DFT results

Al(CH3)Cl(ads) → AlCl(ads) + CH3(ads) on Rh(100) was studied in RPBE//rev-vdW-DF2 (remark: this method puts whole depositions too far uphill), where its Δ_rE for separately adsorbed species equals -0.41 eV.
Within HSE06-D3(BJ)//r²SCAN+rVV10, the ligand transfer Cl* + HI → I* + HCl, which hands I to a top Hf atom (originally bonded to 4 O and 3 Cl) on chlorinated monoclinic HfO2(-111), with 9.2 Cl per nm² (1.31 nm² cell) (remark: not checked against measurements; a far lower form of the product probably exists; includes the strain of a crowded layer; the product has a lower form) is found to have a ΔE_r from isolated reactants to desorbed products of 1.51 eV and a desorption energy of the gaseous reaction product of 0.69 eV.
The reaction Si-O + HCl → Si-Cl + H-O of one molecule with one Si-O bond in densified amorphous SiO2 (at one 1.65 Å bond picked for a low product, with the attacked Si bonded to 4 O, and the leaving O to 2 Si at an angle of 123° to the bond) was studied in r²SCAN on r²SCAN+rVV10 geometries (remark: the same calculation in r2SCAN+rVV10 missed its lab check on reaction energies; the glass is a bond-switching model), where its Δ_rE relative to the infinitely separated molecule and glass, negative if exoergic equals 0.01 eV.
Within r²SCAN+rVV10//rev-vdW-DF2, CHCHCCHC* → CHCHCCC* + H* on Co/Si-terminated CoSi2(110) (remark: not checked against measurements) is found to have a Δ_rE for separately adsorbed species of 0.42 eV.
Within RPBE//rev-vdW-DF2, the elementary step SiI2OH* → SiIOH* + I* on Si-terminated MoSi2(10-11) (hexagonal phase) (remark: not checked against measurements; the surface itself rearranges) is found to have a Δ_rE for separately adsorbed species of -0.53 eV.
Within optB88-vdW//rev-vdW-DF2, the reaction TaF* → Ta* + F* on Al-terminated Al3Ta(110) precovered with 9.3 C per nm² (surface cell area 1.4 nm²) (remark: this method puts whole depositions too far uphill; the surface itself rearranges; the layer rearranges into a lower form than its reference; an adsorbed state may be short-lived; the layer has a lower arrangement that the search missed; the search may have missed a lower arrangement of the layer; may include a further rebuilding of the surface) is found to have a Δ_rE for separately adsorbed species of -0.69 eV.
Within optB88-vdW//rev-vdW-DF2, adsorbed CH2CCHC → adsorbed CHCCHC + adsorbed H on θ-CuAl2(101) with Al/Cu termination (remark: not checked against measurements) is found to have a Δ_rE for separately adsorbed species of 0.66 eV.
The etch step *NH2 + *NH → *N + NH3(g) (NH3 forming from NH2 and a neighbouring NH; once the site has reacted with 3 HBr) on clean AlN(10-10) (0.93 nm² surface cell) was studied in RPBE//r²SCAN+rVV10 (remark: not checked against measurements; the initial surface may have a lower form), where its reaction energy (products separated) equals 3.28 eV and its E(adsorbed products) − E(reactants), before desorption equals 2.61 eV.